Calculated properties

ordered LaI2.5Br0.5 (space group Amm2, No. 38)
functional: rVV10
hole effective mass (harmonic mean over directions): 0.625 mₑ
G_H: 11.05 GPa
Hill Young's modulus E_H: 28.42 GPa
largest normal-mode wavenumber at the simulation cell's Brillouin-zone center: 149.7 cm-1
E_mix (ref. LaI3 and LaBr3, both Cmcm): 4.196 meV per atom
Hill-averaged Poisson ratio: 0.286

Ti5NbC3N3 (space group P3m1)
functional: PET-MAD-S 1.6 (machine-learned potential)
B_0: 266 GPa

HgPbF6 (space group R-3, No. 148)
functional: rSCAN
computed lowest direct band-gap energy E_dir: 1.843 eV

YTlGeCl6 (space group P312)
functional: r²SCAN
hole effective mass (harmonic mean over directions): 2.033 mₑ